Computed values

Q: What does DFT-PBEsol give for Pt₅Ca (P6/mmm, no. 191) (biaxial ε∥ = +2%, (112̄0) plane)?
A: The computed electronic band gap is 0.00 eV.

Task: estimate the DFT-PBE result for AgOs₂LiO₆ (R32, no. 155).
Answer: electronic density of states near the Fermi level (within about 0.2 eV) 0.605 states/eV per atom

Task: estimate the DFT-PBEsol result for InNi₂Sb (Fm3̄m, no. 225) (at 8 GPa).
Answer: mean atomic volume 14.8 Å³ per atom

Task: estimate the SevenNet-l3i5 (machine-learned potential) result for ordered Sc₀.₇₅Al₀.₂₅N (Pm3̄m, no. 221).
Answer: compression modulus 204 GPa